Computed values

With GGA-PBEsol, we obtain for orthorhombic Cu3Ag3Sn2 (Pmm2, orthorhombic) (biaxial ε∥ = +1%, (001) plane) a unit-cell parameter a of 4.519 Å, a unit-cell parameter b of 5.867 Å, a c-axis length of 4.903 Å, a D_calc of 9.601 g/cm^3, a mean nearest-neighbor separation of 2.754 Å and a smallest first-neighbour distance of silver of 2.764 Å. With GGA-PBE, we obtain for tetragonal tungsten triselenide (WSe3) (P4/nmm, tetragonal) a D_calc of 4.688 g/cm^3, a mean nearest-neighbor separation of 2.359 Å, a unit-cell parameter a of 6.702 Å and an avg. 1NN shell distance (Se site) of 2.415 Å.